Task: estimate the r2SCAN+rVV10 result for a-Sn0.44In0.29Zn0.17W0.1O1.785 (remark: a learned potential made the glass).
Answer: ⟨Z*⟩ of In 3.38 e, ⟨Z*⟩ of O -2.08 e, ⟨Z*⟩ of Sn 4.12 e, ⟨Z*⟩ of W 5.55 e and ⟨Z*⟩ of Zn 2.25 e

Task: estimate the r2SCAN+rVV10 result for a-Si0.53Zr0.21La0.14P0.12O1.99 (remark: a learned potential made the glass).
Answer: ⟨Z*⟩ of La 4.02 e, ⟨Z*⟩ of O -1.90 e, ⟨Z*⟩ of P 3.70 e, ⟨Z*⟩ of Si 3.40 e and ⟨Z*⟩ of Zr 4.63 e

Task: estimate the r2SCAN+rVV10 result for a-Si0.71Al0.23B0.06O1.855 (remark: a learned potential made the glass).
Answer: ⟨Z*⟩ of Al 2.65 e, ⟨Z*⟩ of B 2.20 e, ⟨Z*⟩ of O -1.63 e and ⟨Z*⟩ of Si 3.20 e

Q: What does r2SCAN+rVV10 give for amorphous Si51K28B16Li5 oxide (remark: a learned potential made the glass; the cells have voids)?
A: The ⟨Z*⟩ of B is 2.04 e, the ⟨Z*⟩ of K is 1.16 e, the ⟨Z*⟩ of Li is 1.00 e, the ⟨Z*⟩ of O is -1.56 e and the ⟨Z*⟩ of Si is 3.00 e.